Calculated properties

When the titanium-chlorine pair (Ti(Si)–Cl(C)) in 4H-carborundum (4H polytype, charge +1, spin 1, on the quasi-cubic site of C and the quasi-cubic site of Si, about Cs symmetry, nucleus: Cl with 3 Si at 2.24 to 2.57 Å and 1 Ti at 2.41 Å, part of the defect, 2.41 Å from the atom with the most spin) is calculated with PBEsol on HSE06 geometries (remark: the ground state is unsure), the quadrupole coupling eQVzz/h of ³⁵Cl is 14.2 MHz and the net spin on the atom (in its Voronoi cell) is 0.062 electrons.

When a PKA on the O sublattice of indium gallium zinc oxide (Ga/Zn-ordered layered cell with b shortest and c longest, coordinated by 3 In and 1 Zn, 182-atom cell, 0 K, kick tilted about 3° from [-100], 30° off the closest bond direction, missing the In atom 1.9 Å downrange by 1.1 Å) is calculated with r2SCAN molecular dynamics (remark: this method missed its lab check in oxides; may be off, as a trajectory didn't conserve energy well; the damage is inferred, as a replacement chain ran right across the periodic cell; may depend on the k-points and the cell's size; from the kinematics of one head-on collision with a free atom), the minimum Xe ion energy to give the threshold recoil (for any lasting damage) is 42.3 eV and the minimum electron energy to give the threshold recoil (for any lasting damage) is 108 keV.

When the etch step (*Ge)(*GeH)2GeF + HF(g) + H2O(g) → (*GeH)2GeF2 + *GeH + H2O(g) (HF breaking the Ge-Ge back bond, with H2O as the proton's relay) on H-covered Ge(110) with one adatom bound to each topmost Ge (1.36 nm² slab model) is calculated with r2SCAN+rVV10, the change in the cell's outward dipole (after the step, with any gaseous product gone, from the surface before the step) is -0.27 e Å.

When an O atom (bonded to 4 In; 3.54 Å from the defect) at an O vacancy (charge 0; the missing O was bonded to 3 In; nearest metals In at 1.8 Å, In at 2.0 Å, In at 2.6 Å, In at 3.5 Å and In at 3.8 Å) in amorphous In2O3 is calculated with DFT-r2SCAN (remark: not checked against measurements; a learned potential made the glass; the structure isn't a minimum in HSE06; with the core hole its sign may differ), the initial-state O 1s binding-energy shift (relative to its element's mean in the defect-free film) is 0.11 eV and the initial-state O 1s binding-energy shift (relative to the same atom without the defect) is 0.14 eV.

When the etch step (*Si)2(*SiBr)SiBr + Cl2(g) → (*Si)2SiBrCl + *SiBrCl (Cl2 breaking the Si-Si dimer bond) on Br-terminated Si(100)-(2×1) (one Br per dimer atom) (1.18 nm² slab model) is calculated with r2SCAN+rVV10, the length of the new Si-Cl bond in the product (shorter of two) is 2.10 Å and the length of the new Si-Cl bond in the product (longer of two) is 2.10 Å.

When W substituting for Al at the Σ5 (310)[001] symmetric tilt grain boundary in L12 Al3Sc (0.95 solute atoms per nm²) is calculated with RPBE (remark: not checked against measurements), the segregation energy from the same sort of site in bulk Al3Sc (negative if bound) (most stable site) is -1.32 eV.

We ran ωB97M-V/SMD//B3LYP-D4 on the aqueous Y–O cleavage intermediate of Y(OH)F(H2O)-OY(OH)2(H2O) (cluster model for Y2O3) with HF as the attacking reagent (3 further explicit waters, etchant at 1 mol/L, a path on which the metal first binds the new group; at this point: with the bond whole and a new group other than water on the metal) and found that its Y-O Wiberg bond order (bond to the leaving group) is 0.41, its intrinsic atomic orbital charge on the central Y is 1.44 e and its intrinsic atomic orbital charge on the leaving O is -0.85 e.

We ran harmonic transition-state theory on RPBE//rev-vdW-DF2 on Si3H8* dissociation to SiH3SiHSiH3* and H* on the Ni/Si-terminated NiSi(111) surface at a preadsorbed Cl coverage of 6.9 nm⁻² (lateral cell area: 1.16 nm²) (remark: an adsorbed state may be short-lived; no saddle was found on the path; the reactant is unbound in this method, so this means little) and found that its log10 of the forward rate constant in s⁻¹ (200 °C) is -1.3, its log10 of the forward rate constant in s⁻¹ (300 °C) is 1.1 and its log10 of the forward rate constant in s⁻¹ (400 °C) is 2.8.

We ran DFT-r2SCAN on polar orthorhombic Hf0.5Zr0.5O2 (space group 29) with cation-site Ba at 3.12% and compensating O vacancies on 1.56% of the O sublattice (epitaxially strained to the (001) plane of the polar phase at -2% biaxial strain, in its own lowest-energy orientation, single Zr16Hf15BaO63 SQS) (remark: not checked against measurements) and found that its energy relative to the polar Pca21 film is -21.7 meV per formula unit.

When the reaction Mo((CH3)3CN)2(N(CH3)2)2* → Mo((CH3)3CN)2(N(CH3)2)* + N(CH3)2* on Si-terminated Mo5Si3(110) is calculated with optB88-vdW//rev-vdW-DF2 (remark: the same calculation in rev-vdW-DF2 missed its lab check; the barrier may be far too high, as the top wasn't joined to the reactant; no saddle, as the path falls straight to the products), the energy of the proposed path's top above the adsorbed reactant is 0.41 eV and the energy of the proposed path's top relative to the gas-phase reactant is -2.03 eV.

When the aqueous cleavage of the Si-Ge bond of Si(GeH3)(OH)2-GeH3 (a cluster model of SiGe) by water (3 further explicit waters, in pure water, associative path) is calculated with PBE0-D3(BJ)/SMD//B3LYP-D4 (remark: this method missed its lab check; ωB97M-V's barriers for Ge and SiGe are far above those from measured etch rates), the log10 of the Eyring rate per bond in s⁻¹ (25 °C, in pure water) is 0.7.

We ran HSE06 on r2SCAN+rVV10 geometries on the antipolar Pbca phase of ZrO2 (polar-phase (101) in-plane lattice, ε∥ = +2%, this phase in its lowest-energy epitaxial orientation) (remark: not checked against measurements) and found that its highest filled level relative to the polar Pca21 film's (aligned at the anions) is -0.12 eV and its lowest empty level relative to the polar Pca21 film's (aligned at the anions) is -0.26 eV.

We ran r2SCAN+rVV10 on rhenium cluster (n = 6) on a monolayer MoS2 support (lowest-energy non-flat-lying structure) and found that its shortest Re-Re distance within the cluster is 2.44 Å, its shortest distance to a surface S atom is 2.30 Å, its net Bader charge on the cluster is 1.46 e, its net Hirshfeld spin moment on the cluster is 2.4 μB and its adhesion energy against the free cluster frozen in this shape (positive if bound) is 5.90 eV.

When an In atom (with a share of the trapped electrons; neighbours O at 2.12, 2.18 and 2.50 Å; nearest metal Zn at 2.68 Å; 3.03 Å from the defect) at an O vacancy holding one H (charge -1; as H on metal; the missing O was bonded to 2 In and 2 Zn; nearest metals Zn at 1.9 Å, In at 2.1 Å, Zn at 2.7 Å, In at 3.0 Å and Ga at 3.2 Å) in a-InGaZnO (In:Ga:Zn = 1:1:2) is calculated with HSE06 on r2SCAN geometries (remark: such values missed their lab check, which had only other elements; a learned potential made the glass; metals trap two of the electrons, and in HSE06 such forms are almost never as stable as charge +1), the quadrupole coupling C_Q of ¹¹⁵In is 428 MHz and the field-gradient asymmetry η is 0.82.

We ran PBEsol on HSE06 geometries on the oxygen-nitrogen pair (O(N)–N(B)) in hexagonal boron nitride (at the measured lattice, charge 0, spin 1/2, about Cs symmetry, nucleus: O with 2 B at 1.37 Å, part of the defect, 2.3 Å from the atom with the most spin) and found that its isotropic ¹⁷O hyperfine coupling a is -25.0 MHz, its axial ¹⁷O hyperfine coupling b (A∥ = a + 2b) is -4.82 MHz, its quadrupole coupling eQVzz/h of ¹⁷O is 5.66 MHz and its net spin on the atom (in its Voronoi cell) is 0.029 electrons.

We ran r2SCAN on HSE06 geometries on the nitrogen-fluorine pair (N(O)–F(O)) in anatase (titanium(IV) oxide) (charge +1, spin 1/2, about Cs symmetry, nucleus: O with 3 Ti at 1.81 to 2.06 Å, 2.55 Å from the atom with the most spin) (remark: this charge is never the stable one; in a test radical the isotropic part was over 25% off the all-electron value) and found that its isotropic ¹⁷O hyperfine coupling a is -1.80 MHz and its axial ¹⁷O hyperfine coupling b (A∥ = a + 2b) is -1.70 MHz.

We ran rev-vdW-DF2 on SiHCl2 adsorbed on Si-terminated MnP-structured RhSi(011) (b < a < c) precovered with 8.8 Cl nm⁻² (lateral cell area: 1.58 nm²) (remark: the layer rearranges into a higher form than its reference, and a lower one may exist; an adsorbed state may be short-lived) and found that its net Bader charge on the adsorbate is 0.08 e, its work function change on adsorption is -0.25 eV and its highest harmonic wavenumber of the adsorbate is 1569 cm-1.

When CH3CCH adsorbed on the Al(CH3)-precovered (5.3 nm⁻²), Al/Ni-terminated NiAl(110) surface (lateral cell area: 0.94 nm²) is calculated with optB88-vdW//rev-vdW-DF2 (remark: the same calculation in rev-vdW-DF2 missed its lab check on clean surfaces), the adsorption energy (negative if bound) is -1.76 eV and the change in adsorption energy from the clean surface (positive if weaker) is 0.17 eV.

When an interstitial Ir atom in organosilicate glass (SiCOH) with CH3:Si = 1:1 (charge state -1, EF at midgap, averaged over the lowest-energy site of each cell) is calculated with r2SCAN+rVV10 on r2SCAN geometries (remark: not checked against measurements; the glass is a bond-switching model), the solution energy (against bulk Ir) is 4.76 eV and the solution energy (against a free Ir atom) is -2.82 eV.

We ran HISS on arsenic substituting for aluminum in wurtzite aluminium nitride in #186 (μ_tot(q = -1) = 1 μB, μ_tot(q = -2) = 0 μB) (remark: one charge is never the lowest (negative U); such values missed their lab check) and found that its vertical emission energy if radiative (electron capture at charge -1) is 0.58 eV, its vertical photoionization energy (electron release from charge -2) is 2.65 eV, its vertical emission energy if radiative (hole capture at charge -2) is 3.97 eV and its vertical photoionization energy (hole release from charge -1) is 6.04 eV.

We ran r2SCAN+rVV10 on ruthenocene on clean Ti(0001) (intact molecule, surface coverage 0.84 nm^-2) (remark: partly dissociated, with a bond stretched by over 18%; may include a change of the slab's magnetic state; the slab's magnetism is unchecked; the slab's magnetism is probably much exaggerated) and found that its shortest bond from adsorbate Ru to surface Ti is 2.19 Å, its largest change in Ru-C bond length on adsorption is 2.455 Å, its largest change in C-C bond length on adsorption is 0.117 Å and its largest change in C-H bond length on adsorption is 0.021 Å.

We ran r2SCAN+rVV10//rev-vdW-DF2 on the splitting of adsorbed Al(CH3CH(CH2)CH3)2Cl into surface-bound Al(CH3CH(CH2)CH3)2 and one chlorine adatom on the aluminum-terminated (10-11) face of Ni2Al3 (remark: the same calculation in rev-vdW-DF2 missed its lab check) and found that its activation barrier from the adsorbed reactant is 0.28 eV and its energy of the transition state relative to the gas-phase reactant is -1.80 eV.

When AlCl3 adsorbed on the CO-precovered (6.6 nm⁻²), Al/Co-terminated CoAl(110) surface (lateral cell area: 0.91 nm²) is calculated with RPBE//rev-vdW-DF2 (remark: the same calculation in rev-vdW-DF2 missed its lab check on clean surfaces; the layer rearranges into a higher form than its reference, and a lower one may exist), the adsorption energy (negative if bound) is 0.42 eV.

When the band of the O-H stretch of OH bonded to Si (the lower in wavenumber of 2 such; one mode per cell) at the reacting site after the step Y-O-H* + HfCl4 → Y-O-HfCl3* + HCl (earlier: YCp3 binds at O-H and loses Cp as CpH, then H2O replaces the grafted group's Cp with OH, releasing CpH (twice)) on α-cristobalite SiO2(101) with 4.9 single silanols per nm² (1.6 nm² cell) is calculated with rev-vdW-DF2 (remark: such values missed their lab check in r2SCAN+rVV10; one OH had gained or lost an atom beforehand, which the equation doesn't show; the product may have lower forms), the harmonic wavenumber is 3622 cm-1.